{"compound": "clean Cu(111) vs. amorphous HfO₂ with 6.7 OH/nm²", "system": "initial uptake of HfCl4 after the inhibitor (dimethylamino)trimethylsilane (100 Pa; a full layer wherever it stays), gas-phase precursor at a pressure of 10 Pa", "method": "transition-state theory on rev-vdW-DF2//r²SCAN+rVV10 (no better than guessing on published processes)", "remark": "this method missed its lab check on sticking probabilities; first steps on ideal surfaces, not a film's selectivity; one patch of a glass that a learned potential made; the limits are for a further step that takes 1 s or no time; this approach missed its lab check on selectivity; uptake on HfO2 may be too high", "lower bound on the uptake rate on Cu(111) relative to that on HfO₂ at 150 °C, as log10": -7.7, "lower bound on the uptake rate on Cu(111) relative to that on HfO₂ at 250 °C, as log10": -8.3, "maximum log10 ratio of uptake rates, Cu(111) over HfO₂, at 150 °C (upper bound)": 6.7, "maximum log10 ratio of uptake rates, Cu(111) over HfO₂, at 250 °C (upper bound)": 6.5}